Task: estimate the r²SCAN result for AgIrO6Pb2 [R3, #146].
Answer: net spin moment 0.00 μ_B/atom